Li11Ti24N36 (space group Pmmm) by PBEsol => net magnetic moment 0.00 μB per atom